HSE06//r2SCAN+rVV10 gives the removal of one surface atom as GaCl(g) on initially clean GaAs(110) after adsorption of 3.0 Cl atoms per nm² (1.35 nm² cell) (remark: not checked against measurements; a rebuilt layer, which a real surface needn't reach; an upper bound) an energy required for removal at the least strongly held site found, any ligands being taken from the surface of 2.22 eV. HSE06//r2SCAN+rVV10 predicts that the removal of one surface atom as GeO(g) on Si0.5Ge0.5(100)-(2×1), with one Cl on each dimer atom, after adsorbing 13.1 O per nm² (1.23 nm² cell) (remark: not checked against measurements; a rebuilt layer, which a real surface needn't reach; an upper bound; one random arrangement of the alloy) has an energy required for removal at the least strongly held site found, any ligands being taken from the surface of 2.29 eV. r2SCAN+rVV10 gives the removal of one surface atom as PdCl2(g) on initially bare Pd(100), after adsorbing 6.6 Cl per nm² (1.21 nm² cell) (remark: not checked against measurements; an upper bound; its electronic state is in doubt; r2SCAN+rVV10's magnetism here may be an artefact) an energy required for removal at the least strongly held site found, any ligands being taken from the surface of 5.00 eV. rev-vdW-DF2//r2SCAN+rVV10 predicts that the removal of one surface atom as GaF3(g) on GaN(0001), with NH2 on three in four of the top Ga atoms and NH3 on the rest, after adsorbing 7.6 HF per nm² (1.05 nm² cell) (remark: not checked against measurements; an upper bound; the polar slab has an unscreened field) has an energy required for removal at the least strongly held site found, any ligands being taken from the surface of 7.12 eV. rev-vdW-DF2//r2SCAN+rVV10 gives the removal of one surface atom as CBr2(g) on diamond(100)-(2×1), with one H on each dimer atom, after replacing 11.9 H per nm² by Br (1.01 nm² cell) (remark: not checked against measurements; a rebuilt layer, which a real surface needn't reach; an upper bound; its electronic state is in doubt) an energy required for removal at the least strongly held site found, any ligands being taken from the surface of 6.05 eV. HSE06//r2SCAN+rVV10 gives the removal of one surface atom as SiF4(g) on α-quartz SiO2(0001) with 9.7 F per nm², after adsorbing 5.6 HF per nm² (1.44 nm² cell) (remark: not checked against measurements; a rebuilt layer, which a real surface needn't reach; an upper bound) an energy required for removal at the least strongly held site found, any ligands being taken from the surface of 0.38 eV. RPBE//r2SCAN+rVV10 gives the removal of one surface atom as GeH4(g) on H-terminated Ge(110) (one H per top Ge atom) with 4.4 H per nm² additionally adsorbed (1.36 nm² cell) (remark: not checked against measurements; a rebuilt layer, which a real surface needn't reach; an upper bound) an energy required for removal at the least strongly held site found, any ligands being taken from the surface of 0.03 eV. RPBE//r2SCAN+rVV10 gives the removal of one surface atom as LaF3(g) on initially bare hexagonal La2O3(0001), after replacing 7.5 O per nm² by 2 F each (1.20 nm² cell) (remark: not checked against measurements; a rebuilt layer, which a real surface needn't reach; an upper bound) an energy required for removal at the least strongly held site found, any ligands being taken from the surface of 5.49 eV. RPBE//r2SCAN+rVV10 predicts that the removal of one surface atom as Ag(g) on initially unpassivated silver (111) surface with hydrogen adsorbed to an areal density of 13.9 atoms/nm² (0.86 nm² cell) (remark: not checked against measurements; an upper bound) has an energy required for removal at the least strongly held site found, any ligands being taken from the surface of 2.14 eV. rev-vdW-DF2//r2SCAN+rVV10 predicts that the removal of one surface atom as ZnBr2(g) on amorphous InGaZnO4 with 7.7 HBr nm⁻² adsorbed on the clean surface (1.16 nm² cell) (remark: not checked against measurements; a rebuilt layer, which a real surface needn't reach; an upper bound; one patch of a glass that a learned potential made) has an energy required for removal at the least strongly held site found, any ligands being taken from the surface of 1.43 eV. RPBE//r2SCAN+rVV10 gives the removal of one surface atom as H2O(g) on initially clean rutile GeO2(110) with 1.9 adsorbed HBr molecules per nm² (1.07 nm² cell) (remark: not checked against measurements; an upper bound; sensitive to the slab's thickness) an energy required for removal at the least strongly held site found, any ligands being taken from the surface of 2.75 eV. RPBE//r2SCAN+rVV10 gives the removal of one surface atom as Rh(g) on initially unpassivated rhodium (100) surface with fluorine adsorbed to an areal density of 13.9 atoms/nm² (1.15 nm² cell) (remark: not checked against measurements; an upper bound) an energy required for removal at the least strongly held site found, any ligands being taken from the surface of 5.13 eV.